Simulation summary

Formula, Symmetry, System, Functional, Remark, Result
Mg2GeO4, Fd-3m, -2% biaxial strain in the (001) plane, DFT-r2SCAN, -, ε_s 8
AuSn2Sb, R3m, -, DFT-PBEsol, -, compression modulus 66 GPa
RbYIn₂F₆, "R3, No. 146", at a pressure of 6 GPa, PET-OMat-S (machine-learned potential), -, lowest zone-centre optic mode frequency (negative when imaginary) 55.37 1/cm
ordered Al₁.₅Ga₀.₅CO, "Fmm2, No. 42", -, HISS, doubtful, hole effective mass m_h* harmonically averaged over directions 0.561 m_0